Formula  Symmetry  Theory  Result
Ti₃CuC (titanium copper carbide)  Pm3̄m, cubic  r2SCAN  intraband plasma frequency 2.87 eV; square root of the mean-square Fermi velocity 3.18 ×10⁵ m/s; ρλ 20.0 ×10⁻¹⁶ Ω m²
BaIn2  P63/mmc  r2SCAN  bulk modulus B 34 GPa
Sr-Pt-Ga compound SrPtGa  Pnma, orthorhombic  r2SCAN  N_4d(E_F) of Sr in states/(eV·Sr atom) 0.59; N_5d(E_F) of Pt in states/(eV·Pt atom) 0.36; N_4s(E_F) of Ga in states/(eV·Ga atom) 0.050; N_4p(E_F) of Ga in states/(eV·Ga atom) 1.10
TlAl(CO3)2  R-3  r2SCAN  in-plane (ab) electron effective mass 0.69 m_0; electron mass parallel to the c-axis 9.2 m_0